First-principles data

crystal & system & theory & remark & result \\
\hline
metathesis reaction TiCl$_4$ + Si$_2$H$_6$ → TiHCl$_3$ + SiH$_3$SiH$_2$Cl in the gas phase & - & ωB97M-V//ωB97X-D3(BJ) & not checked against measurements & reaction enthalpy at 298 K 74.5 kJ/mol; Gibbs energy of reaction at 100 °C and 1 bar 62.5 kJ/mol; Gibbs energy of reaction at 200 °C and 1 bar 59.5 kJ/mol; Gibbs energy of reaction at 300 °C and 1 bar 56.4 kJ/mol; Gibbs energy of reaction at 400 °C and 1 bar 53.4 kJ/mol \\
gas-phase reaction BiH2(hmds) → BiH + SiMe3(NHSiMe3) & hmds: bis(trimethylsilyl)amido & ωB97M-V//PBE0-D3(BJ) & not checked against measurements; spin-orbit coupling is treated only roughly & reaction enthalpy at 298 K -14.7 kJ/mol; Gibbs energy of reaction at 298 K and 1 bar -62 kJ/mol; Gibbs energy of reaction at 500 K and 1 bar -94 kJ/mol; Gibbs energy of reaction at 700 K and 1 bar -125 kJ/mol \\
gas-phase reaction RuCp2 + H2 → RuCpH + CpH & - & CCSD(T)//PBE0-D3(BJ) & not checked against measurements & reaction enthalpy at 298 K 374.6 kJ/mol \\
gas-phase reaction Pt(MeCp)(CH3)3 → Pt(MeCp)(CH3) + C2H6 & - & r2SCAN-D4//PBE0-D3(BJ) & not checked against measurements; a ground state's spin is unsure & reaction enthalpy at 298 K 97.9 kJ/mol \\
the gas-phase reaction Mg(NEt2)2 + NH3 → Mg(NH2)(NEt2) + HNEt2 & - & PBE0-D3(BJ) & not checked against measurements & reaction enthalpy at 298 K 7.9 kJ/mol; reaction entropy at 298 K and 1 bar 38 J/(mol K) \\
gas-phase reaction Al(CH3)BrCl → AlCl + CH3Br & - & r2SCAN+rVV10//PBE0-D3(BJ) & not checked against measurements & reaction enthalpy at 298 K 304.7 kJ/mol \\
oxidative addition reaction Ni(CO)$_3$ + HI → NiHI(CO)$_3$ in the gas phase & - & ωB97M-V//ωB97X-D3(BJ) & this method missed its lab check on transition metals' reaction enthalpies; the path may end in a higher isomer of the product & reaction enthalpy at 298 K -23.0 kJ/mol; Gibbs energy of reaction at 100 °C and 1 bar 31.1 kJ/mol; Gibbs energy of reaction at 200 °C and 1 bar 46.0 kJ/mol; Gibbs energy of reaction at 300 °C and 1 bar 61.0 kJ/mol; Gibbs energy of reaction at 400 °C and 1 bar 75.9 kJ/mol \\
gas-phase reaction SiHCl3 → SiCl2 + HCl & - & r2SCAN+rVV10//PBE0-D3(BJ) & not checked against measurements & reaction enthalpy at 298 K 246.2 kJ/mol \\
the gas-phase reaction NiCp2 → NiCp + Cp & - & optB88-vdW//PBE0-D3(BJ) & not checked against measurements & reaction enthalpy at 298 K 341.9 kJ/mol \\
gas-phase conversion of WF$_6$ to W(SiCl$_3$)F$_5$ via silylation by SiHCl$_3$ with release of HF & - & r2SCAN-D4//ωB97X-D3(BJ) & not checked against measurements & reaction enthalpy at 298 K 182.2 kJ/mol \\
gas-phase reaction SiI4 → SiI2 + I2 & - & optB88-vdW//PBE0-D3(BJ) & not checked against measurements & reaction enthalpy at 298 K 240.8 kJ/mol \\
gas-phase reaction AsH2(vinyl) → AsH + C2H4 & - & CCSD(T)//PBE0-D3(BJ) & not checked against measurements & reaction enthalpy at 298 K 124.4 kJ/mol \\
the gas-phase reaction Zn(C2H5)F → ZnHF + C2H4 & - & RPBE//PBE0-D3(BJ) & not checked against measurements & reaction enthalpy at 298 K 90.6 kJ/mol \\
metathesis reaction SiH$_2$Cl$_2$ + Zn(C$_2$H$_5$)$_2$ → SiHCl$_2$CH$_2$CH$_3$ + ZnH(C$_2$H$_5$) in the gas phase & - & PW6B95-D3(BJ)//ωB97X-D3(BJ) & not checked against measurements & reaction enthalpy at 298 K -42.1 kJ/mol \\
gas-phase reaction Sn(iPr)Cl3 → SnHCl3 + propene & - & PBE0-D3(BJ) & not checked against measurements & reaction enthalpy at 298 K 135.0 kJ/mol; reaction entropy at 298 K and 1 bar 164 J/(mol K) \\
gas-phase reaction SiH3Me + H2O → SiH3(OH) + CH4 & - & ωB97M-V//PBE0-D3(BJ) & - & reaction enthalpy at 298 K -84.9 kJ/mol; Gibbs energy of reaction at 298 K and 1 bar -85 kJ/mol; Gibbs energy of reaction at 500 K and 1 bar -84 kJ/mol; Gibbs energy of reaction at 700 K and 1 bar -84 kJ/mol \\
protolytic elimination of HF from GaF$_3$ + HCl to form GaClF$_2$ in the gas phase & - & PW6B95-D3(BJ)//ωB97X-D3(BJ) & - & reaction enthalpy at 298 K -34.4 kJ/mol \\
the gas-phase reaction InH2(OMe) → InH + MeOH & - & ωB97M-V//PBE0-D3(BJ) in PySCF & not checked against measurements & reaction enthalpy at 298 K 38.0 kJ/mol \\
the gas-phase reaction BiH2(OEt) → BiH3 + MeCHO & - & CCSD(T)//PBE0-D3(BJ) & not checked against measurements & reaction enthalpy at 298 K 57.5 kJ/mol \\
the gas-phase reaction SiH3(NEt2) + NH3 → SiH3(NH2) + HNEt2 & - & r2SCAN-D4//PBE0-D3(BJ) & not checked against measurements & reaction enthalpy at 298 K -4.6 kJ/mol \\
the gas-phase reaction CH2CHOH → CH2CHO + H & - & r2SCAN-D4//PBE0-D3(BJ) & not checked against measurements & reaction enthalpy at 298 K 333.9 kJ/mol \\
the gas-phase reaction Ir(C5Me5)(cod) + NH3 → Ir(NH2)(cod) + C5Me5H & cod: 1,5-cyclooctadiene & ωB97M-V//PBE0-D3(BJ) & not checked against measurements; a species has a lower, rearranged form & reaction enthalpy at 298 K 250.9 kJ/mol; Gibbs energy of reaction at 298 K and 1 bar 234 kJ/mol; Gibbs energy of reaction at 500 K and 1 bar 222 kJ/mol; Gibbs energy of reaction at 700 K and 1 bar 211 kJ/mol \\
gas-phase reaction CoBr2 + H2 → CoHBr + HBr & - & ωB97M(2)//PBE0-D3(BJ) & not checked against measurements & reaction enthalpy at 298 K 167.2 kJ/mol \\
ReF$_6$ + SiH$_3$ → ReF$_5$ + SiH$_3$F (abstraction, gas phase) & - & CCSD(T)//ωB97X-D3(BJ) & the same calculation in ωB97M-V missed its lab check on transition metals' reaction enthalpies; strong spin-orbit coupling is left out & reaction enthalpy at 298 K -266.7 kJ/mol \\